[optB88-vdW] CaMg6Y2(10-10) slab (P6/mmm), 15.6 Å thick layer (remark: doubtful: it includes the strain energy of another functional's geometry): surface energy = 0.9 J/m2
[DFT (PBEsol)] TaFe4Al3(110) slab (P4/mmm), 8.3 Å thick layer: magnetic moment = 0.5 μB/atom
[r2SCAN meta-GGA] Hg2Zn4S5Se (P3m1), neutral zinc-site vacancy (site 2 of 4), calculated in a cell of 36 atoms: mean outward shift of the defect site's first shell of neighbours = -0.144 Å, largest shift of a host atom = 0.240 Å
[HSE06 hybrid DFT] BaZnCl4 (Pbcn): calculated smallest direct gap = 6.155 eV
[DFT (PBEsol)] MnRhP(010) slab (Pnma), 3.6 Å thick layer: calculated band gap = 0.0 eV
[HSE06 hybrid DFT] Y5InTe4 (I4/m), (100) surface, 9.6 Å film (remark: doubtful: it includes the strain energy of another functional's geometry): surface energy = 0.8 J/m2
[r2SCAN+D3(BJ)] ordered MoSSe0.75Te0.25 (Cm): lattice constant a = 26.59 Å, lattice constant b = 3.265 Å, lattice constant c = 5.650 Å
[GAM] BaZnGa (Pnma), neutral Zn interstitial, 24-atom cell, from the pure elements (remark: doubtful: it includes the strain energy of another functional's geometry): formation energy = 2.4 eV
[r2SCAN+rVV10] ScMnPt2(100) slab (I4/mmm), 4.1 Å thick layer: density of states within about 0.2 eV of the Fermi level = 0.468 states/eV per atom, spin polarisation near the Fermi level = -15.83 %, largest spin moment on one atom = 4.454 μB
[r2SCAN+rVV10] TiMnIrSn (F-43m), (110) surface, 8.7 Å film (remark: doubtful): largest spin moment on one atom = 4.241 μB
[revTPSS] K2HfH6 (P-62m), (10-10) surface, 10.9 Å film: electron affinity = 0.6 eV
[PBEsol+D3] Sr2Zn2Sb2O (P6_3/mmc), neutral strontium-site vacancy (6-fold site), calculated in a cell of 42 atoms: calculated gap between filled and empty levels = 0.000 eV
[DFT (PBEsol)] La5YAg4 (P4/mmm), (110) surface, 10.6 Å film: density of states within about 0.2 eV of the Fermi level = 1.255 states/eV per atom
[SCAN+rVV10] Ba3CaMg (Cmcm): density of states within about 0.2 eV of the Fermi level = 1.433 states/eV per atom
[MS1] ordered Mg0.25Zn0.75S0.75Se0.25(11-20) slab (P3m1), 3.9 Å thick layer: electron affinity = 2.9 eV
[HSE06 hybrid DFT] MnFeAl (I4mm), (110) surface, 9.4 Å film (remark: doubtful): work function = 4.4 eV
[PET-MAD-S 1.6 (machine-learned potential)] Ta4Nb2Mo (Cmmm): shear modulus (Hill average) = 68.85 GPa, Young's modulus (Hill average) = 182.4 GPa, highest zone-centre vibration of the computed cell = 323.4 cm⁻¹, energy of mixing from Ta4Nb3 and Ta4Mo3 in the P6/mmm structure = -4.068 meV/atom, Poisson's ratio (Hill average) = 0.325, longitudinal speed of sound in a polycrystal = 4.472 km/s
[HSE06 hybrid DFT] BaSrCrO4 (P2_1/m): formation energy = -2.6 eV/atom
[r2SCAN meta-GGA] V7Al (R-3m): lattice constant a = 8.517 Å, lattice constant c = 10.32 Å
[r2SCAN meta-GGA] Zr3Pd4Ge2Si2 (C2/m), neutral antisite palladium on the germanium sublattice, calculated in a cell of 33 atoms: mean outward shift of the defect site's first shell of neighbours = 0.012 Å, largest shift of a host atom = 0.185 Å
[HSE06 hybrid DFT] ordered Ge0.4Si0.6(110) slab (C2/c), H-passivated thin film, t = 14.0 Å: distance between the film's outermost nuclei other than H = 13.34 Å, shortest distance between two atoms other than H = 2.336 Å
[r2SCAN+rVV10] MoP2 (Cmc21), Pd substituting for Mo, 1 in 12: density of states within about 0.4 eV of the Fermi level = 0.206 states/eV per atom
[HSEsol] Sn2Se3(0001) slab (R-3c), 13.0 Å thick layer: calculated band gap = 0.6 eV
[v2-sregTM] Pt3Ag (R-3m), (11-20) surface, 8.3 Å film: density of states within about 0.2 eV of the Fermi level = 1.428 states/eV per atom
[HSE06 hybrid DFT] ZnAl(100) slab (P4/nmm), 12.7 Å thick layer (remark: doubtful: it includes the strain energy of another functional's geometry): surface energy = 0.9 J/m2
[DFT (PBEsol)] ordered W0.75Mo1.25N (Pmm2): density of states within about 0.4 eV of the Fermi level = 0.633 states/eV per atom
[N12] PtAg2Cu4(11-20) slab (R3m), 4.1 Å thick layer (remark: doubtful: it includes the strain energy of another functional's geometry): surface energy = 1.5 J/m2
[DFT (PBEsol)] Ba2CuO2F2 (I4/mmm), neutral fluorine-site vacancy, 35-atom cell, chemical potentials of the pure elements: formation energy = 4.9 eV
[r2SCAN meta-GGA] ScHf2ZrN4 (P2/m), neutral nitrogen-site vacancy (next to 3 Hf, 1 Sc and 2 Zr), 32-atom cell, chemical potentials of the pure elements (remark: doubtful): formation energy = 3.8 eV
[DFT (PBEsol)] Ta4Co3IrGe4 (Pm): formation energy = -0.5 eV/atom
[WC] MgSc2Pd3 (P-3m1), (10-10) surface, 11.9 Å film: work function = 3.2 eV
[DFT (PBEsol)] InAlO3(100) slab (Pnma), 5.2 Å thick layer: surface energy = 1.4 J/m2